C15 HfNi2 in Fd-3m, cubic, Pd substituting for Ni, 1/16 substitution | DFT-PBE | mean density of states in a window of roughly ±0.4 eV centred on E_F: 0.779 states/eV per atom
Mn6Ni16Ge7 in Fm-3m, cubic, Pb substituting for Ge (site 1 of 2), 1/7 substitution | vdW-DF2 (remark: doubtful: the average over energy may be far from the value at the Fermi level itself, and can even change the other way) | spin polarization P close to the Fermi level: -15.07 %
Ge3Si3N8 in P-6, hexagonal, Sb substituting for Ge, 1/6 substitution | DFT-PBEsol (remark: doubtful) | volume change per atom: 2.508 %
α-nickel sulphide, Au substituting for Ni, 16.7% Au-doped | RPBE | mean density of states in a window of roughly ±0.4 eV centred on E_F: 0.787 states/eV per atom
(100)-oriented In3P2As surface in Imm2, orthorhombic, d_slab = 8.4 Å | r2SCAN+D4 | IP: 5.35 eV
scandium orthoaluminate in R3c, rhombohedral | DFT-PBEsol | bulk elastic modulus: 190 GPa [experiment: ScAlO3 (orthorhombic perovskite, Pnma): bulk modulus 218 GPa (298 K)]
(11-20)-oriented HgZnS2 surface in P3m1, trigonal, d_slab = 7.9 Å | DFT-PBEsol | IP: 5.92 eV
tantalum(IV) selenide in P63/mmc, hexagonal, isolated sheet, 1-layer slab | optB88-vdW | enthalpy of formation: -0.76 eV/atom